First-principles data

Q: What does B2GP-PLYP-D3(BJ)//ωB97X-D3(BJ) give for the gas-phase dissociation TaCl4(NEtMe) → TaCl3(NEtMe) + Cl (remark: not checked against measurements)?
A: The bond dissociation energy at 0 K is 3.90 eV.

Task: estimate the B3LYP-D4/C-PCM result for the fourth transition state in the aqueous cleavage of the Al-O bond of Al(OH)2(H2O)-OSi(OH)3 (a cluster model of a silicate of Al) by H3PO4 (3 further explicit waters, etchant at 1 mol/L, a path on which the metal first binds the new group; at this point: Al-O breaks).
Answer: Al-O distance (bond to the leaving group) 2.890 Å and magnitude of the imaginary frequency 50 cm-1

Q: What does scalar-relativistic r2SCAN give for an isolated pair of neutral Cu and Ba atoms (lowest electronic state found, spin-unrestricted)?
A: The net number of unpaired spins (2.2 Å apart) is 1 and the net number of unpaired spins (2.4 Å apart) is 1.

Q: What does ωB97M-V/SMD//B3LYP-D4 give for Ge–Si bond oxidation by peracetic acid in water (GeH$_2$(OH)–SiH$_3$ cluster model of SiGe) (stepwise oxidation mechanism, 3 additional explicit waters, etchant concentration 1 mol/L) (remark: this method missed its lab check; ωB97M-V's barriers for Ge and SiGe are far above those from measured etch rates)?
A: The Gibbs energy barrier at 25 °C (largest rise from the reactants or any minimum reached first) is 79.5 kJ/mol, the log10 of the Eyring rate per bond in s⁻¹ (25 °C, 1 mol/L of etchant) is -1.1 and the log10 of the second-order Eyring rate constant per bond in L mol⁻¹ s⁻¹ (25 °C, dilute limit) is -1.1.

Task: estimate the binary-encounter-Bethe (BEB) theory on Hartree-Fock orbitals with an ωB97M-V threshold result for gaseous TeS (name: tellurium monosulfide) (remark: not checked against measurements).
Answer: peak total electron-impact ionization cross section 9.17 Å² and electron energy at the peak of the ionization cross section 53 eV

Q: What does rev-vdW-DF2 give for SiF$_3$N(CH$_3$)$_2$ adsorbed on the Si-terminated (112) surface of tetragonal WSi$_2$?
A: The shortest bond from adsorbate N to surface Si is 2.12 Å, the C-N bond length within the adsorbate is 1.50 Å, the N-Si bond length within the adsorbate is 1.77 Å and the longest Si-F bond length within the adsorbate is 1.59 Å.

Task: estimate the r2SCAN result for S on Co's site in fluorite-type CoSi2 (space group Fm-3m) (remark: not checked against measurements).
Answer: isotropic principal value of the elastic dipole (positive if it expands the crystal) 11.1 eV

Q: What does r2SCAN+rVV10 give for the reaction Al-O + H2O → Al-OH + H-O of one molecule with one Al-O bond in non-crystalline Zr$_2$Al$_2$O$_7$ (one site chosen for a low-lying TS, bond length 1.81 Å, attacked Al neighbors: 5 O, leaving O neighbors: 1 Al + 2 Zr, angles to the bond: 101°, 125°) (remark: a learned potential made the glass; other bonds change too; the attacked bond doesn't fully break)?
A: The zero-point correction to the transition-state energy (relative to the free gas and the empty glass) is 0.03 eV and the zero-point correction to the reaction energy (from the free gas and the empty glass) is 0.16 eV.

Q: What does RPBE give for the coincidence interface of Si-terminated CoSi2(111) with Ru(0001) (7:13 interface supercell, azimuthal rotation 5.2°, misfit strain of 2% and 2% taken up by Ru) (remark: the same calculation in r2SCAN missed its lab check; an idealized interface)?
A: The work of adhesion is 3.19 J/m².

Q: What does LC-ωPBE-D3(BJ)/SMD//B3LYP-D4 give for Si–Ge bond oxidation by peracetic acid in water (SiH(GeH$_3$)$_2$–GeH$_3$ cluster model of SiGe) (+3 explicit H2O, 1 M etchant, 1-step oxidation, alternative to the lowest route found) (remark: this method missed its lab check; ωB97M-V's barriers for Ge and SiGe are far above those from measured etch rates)?
A: The Gibbs energy barrier at 25 °C (largest rise from the reactants or any minimum reached first) is 142.6 kJ/mol.

Q: What does ωB97M-V//ωB97X-D3(BJ) give for the gas-phase dissociative electron attachment e⁻ + Cr(PF3)3 → Cr(PF3)2⁻ + PF3 (remark: not checked against measurements; a ground state's spin is unsure)?
A: The thermochemical threshold energy at 0 K is -0.38 eV.

Q: What does r2SCAN+rVV10 give for monoclinic P21/c ZrO$_2$ with 6.25% cation-site Bi doping and 1.56% of O sites vacant for charge compensation (zero stress, one Zr$_{30}$Bi$_2$O$_{63}$ special quasirandom structure (SQS))?
A: The mean Bader charge of Bi is 1.99 e, the mean Bader charge of Zr is 2.68 e and the mean Bader charge of O is -1.34 e.

Q: What does PBEsol Born charges give for the cell's unreacted Si-H bonds (2, held in place) around the step N-H* + MoO2Cl2 → N-MoO2Cl* + HCl on (NH$_2$ + H)/Si(100)-(2×1) with one pair on every dimer and all pairs oriented alike along the row (supercell cross-section 1.2 nm²) (remark: not checked against measurements; rough, from few k-points)?
A: The summed infrared intensity of their stretches (before the step, field normal to the surface) is 33 km/mol.

Task: estimate the r2SCAN-D4//ωB97X-D3(BJ) result for the gas-phase dissociative ionization e⁻ + RuCpEt(CO)2 → RuCpEt(CO) + CO⁺ + 2 e⁻ (remark: not checked against measurements).
Answer: thermochemical threshold energy at 0 K 15.62 eV

Q: What does HSE06 give for monoclinic AuAl (space group P2$_1$/m, no. 11) (remark: not checked against measurements)?
A: The product ρλ of resistivity and mean free path (constant mean free path, xx, along a) is 19.7 ×10⁻¹⁶ Ω m², the product ρλ of resistivity and mean free path (constant mean free path, yy, along b) is 15.1 ×10⁻¹⁶ Ω m², the product ρλ of resistivity and mean free path (constant mean free path, zz) is 9.95 ×10⁻¹⁶ Ω m², the product ρλ of resistivity and mean free path (constant mean free path, xz) is 1.12 ×10⁻¹⁶ Ω m² and the product ρλ of resistivity and mean free path (constant mean free path, averaged over directions) is 13.7 ×10⁻¹⁶ Ω m².

Q: What does r2SCAN+rVV10//rev-vdW-DF2 give for the reaction Ir(cod)Cp(g) → Ir(s) + 35/4 C(s) + 17/4 CH4(g) (cod: 1,5-cyclooctadiene) (remark: this method missed its lab check, putting depositions too far uphill)?
A: The electronic reaction energy is -5.90 eV, the reaction free energy with each gas at 1 bar (200 °C) is -8.21 eV, the reaction free energy with each gas at 1 bar (300 °C) is -8.64 eV and the reaction free energy with each gas at 1 bar (400 °C) is -9.05 eV.

Task: estimate the rev-vdW-DF2 result for a 1T-SnS$_2$-monolayer-supported Ru3 cluster (lowest-energy structure found, unreacted with the surface) (remark: the same calculation in r2SCAN+rVV10 missed its lab check; a much lower form may have been missed; rests on an intact structure that is metastable against reacting with the surface; its magnetic state differs between methods; the flat form isn't level).
Answer: binding energy per atom against isolated adatoms (positive if bound) -0.65 eV, energy to detach one atom as an isolated adatom 0.35 eV, energy per atom relative to the bulk metal 2.15 eV and binding energy per atom against free atoms (positive if bound) 5.01 eV

Task: estimate the RPA+rSE@PBEsol//r2SCAN+rVV10 result for PH3 adsorbed on amorphous SiO2 with 4.1 OH per nm² (coverage 0.69 per nm², intact) (remark: not checked against measurements; one small patch, and a learned potential made the glass; the surface is metastable, as it has a lower form).
Answer: adsorption energy (negative if bound) -0.45 eV

Q: What does r2SCAN + Boltzmann transport with electron-phonon scattering give for cubic LiCu$_2$Ge (space group Fm-3m, no. 225) (remark: this method missed its lab check)?
A: The phonon-limited resistivity at 295 K is 7.07 μΩ cm and the electron mean free path at 295 K, as ρλ over the phonon-limited resistivity is 13.2 nm.

Q: What does r2SCAN+rVV10 give for polar orthorhombic HfO$_2$ whose cation sites are 12.5% Al and 6.25% Ge, with 3.12% of the O sites vacant to compensate (zero stress, one Hf$_{26}$Al$_4$Ge$_2$O$_{62}$ special quasirandom structure (SQS)) (remark: the polar phase is strongly distorted)?
A: The mean static permittivity (at fixed strain) is 23.0, the static permittivity along the long axis a (at fixed strain) is 20.2, the static permittivity along b (at fixed strain) is 24.7 and the static permittivity along the polar axis c (at fixed strain) is 24.2.

Q: What does RPBE give for an interstitial O atom at the 48.9° asymmetric Σ51 grain boundary (1 -4 0)/(-10 -2 7) of bcc Mo (121 sites prescreened with a machine-learned potential, this one at rank 102 from the most stable, 0.81 solute atoms per square nanometre) (remark: not checked against measurements)?
A: The segregation energy from its most stable site in bulk Mo (negative if bound) is -0.50 eV.

Task: estimate the ωB97M(2)//PBE0-D3(BJ) result for the gas-phase reaction SnH3Br → SnH2 + HBr (remark: not checked against measurements).
Answer: reaction enthalpy at 298 K 179.5 kJ/mol

Task: estimate the DD-PBE0 result for hydrogen interstitial in low-density a-InGaZnO$_4$ with a density of 5.24 g cm⁻³ (168-atom supercell, sample 8) (remark: a learned potential made the glass; not checked against measurements).
Answer: transition level below conduction band (+1/-1, between each charge's most stable site, counting only the hydride at -1) -0.32 eV and transition level below conduction band (+1/-1, between each charge's most stable site) -0.14 eV

Q: What does r2SCAN (VASP) give for B_Ga at the ESF on the (111) plane in cubic GaAs (space group F-43m, no. 216) (in the q = 0 charge state)?
A: The relaxation volume (far from the fault) is -21.2 Å³.

Q: What does rev-vdW-DF2 give for atomic F adsorbed on Rh(111) precovered with 9.9 AlF per nm² (1.01 nm² cell) (remark: this method missed its lab check on clean surfaces; the layer rearranges into a higher form than its reference, and a lower one may exist)?
A: The adsorption energy (negative if bound) is -2.25 eV and the change in adsorption energy from the clean surface (positive if weaker) is 1.52 eV.

Task: estimate the r2SCAN+rVV10 result for the reaction 1/2 F2(g) → F(surface) on F adsorbed on clean diamond C(100)-2×1 with unbuckled dimers, 23.7 atoms/nm² (1.01 nm^2 surface supercell) (remark: this method missed its lab check on metals; a rebuilt layer, which a real surface needn't reach; r2SCAN+rVV10's magnetism here may be an artefact).
Answer: mean reaction energy (from zero up to this coverage) -3.12 eV and mean reaction energy (from 19.8 per nm² up to this coverage) -2.84 eV

Q: What does rev-vdW-DF2 give for CCHCHCHCH(C)O adsorbed on Ru(10-15)?
A: The net Bader charge on the adsorbate is -1.54 e, the work function change on adsorption (one adsorbate per 1.35 nm²) is -0.24 eV and the highest harmonic wavenumber of the adsorbate is 3028 cm-1.

Task: estimate the LC-ωPBE-D3(BJ)/SMD//B3LYP-D4 result for Ga-O bond cleavage by HCl in aqueous solution in Ga(OH)$_2$(H$_2$O)-OSn(OH)$_3$ (a cluster model for In, Ga, Zn or Sn oxides such as IGZO or ITO) (pathway with the new ligand coordinating to the metal first, 3 additional explicit waters, preformed etchant complex at 1 mol/L) (remark: this method missed its lab check; the change with temperature is unreliable; the vibrations don't confirm a saddle; the metal has fewer neighbors than in many solids, so may react far more easily than its film; the metal may hold too few waters; ωB97M-V's barriers on metals are below measured ones; forms with a further bridge, which can be much lower, were left out).
Answer: log10 of the Eyring rate per bond in s⁻¹ (80 °C, 1 mol/L of preassociated etchant) 9.9

Task: estimate the r2SCAN + T-matrix and Boltzmann transport result for a nitrogen dopant on a phosphorus site (N$_\text{P}$) in cubic BP (neutral defects, 1 × 10²⁰ cm⁻³, 300 K, RTA) (remark: this method missed its lab check).
Answer: phonon frequency (below which 50% of the heat is carried) 4.8 THz and phonon mean free path (below which 50% of the heat is carried) 740 nm

Q: What does r2SCAN+rVV10 give for a single adsorbed Cu atom on Cu(100) surface-alloyed with Ta to 25% of the top layer (remark: this method missed its lab check on metal adatoms; the adatom is partly embedded, or the surface buckles under it; the added element's arrangement is assumed)?
A: The adsorption energy from the free atom (negative if bound) is -4.394 eV.

Q: What does r2SCAN+rVV10 give for a hexagonal wurtzite Al$_{0.67}$Sc$_{0.33}$N(0001) slab between the Ti-terminated (111) surfaces of two TiN electrodes shorted together (8 cation planes thick, ordered alloy with zigzag chains of the rarer cation, rock-salt TiN strained to fit the film, abrupt single-domain model, with 1 N added for each outermost cation at its top interface, polarized away from the top interface, planes counted from the interface that the polarization points away from) (remark: not checked against measurements; the electrode is strained by up to 5.6%; an electrode reconstructed)?
A: The density of states at the Fermi level in cation plane 7 is 0.0092 per eV per cation and the density of states at the Fermi level in cation plane 8 is 0.037 per eV per cation.

Q: What does r2SCAN give for monoclinic (P21/c) HfO$_2$ with Al on 3.12% and Gd on 3.12% of cation sites and compensating vacancies on 1.56% of O sites (zero stress, one Hf$_{30}$AlGdO$_{63}$ special quasirandom structure (SQS)) (remark: not checked against measurements)?
A: The mean optical permittivity is 4.49.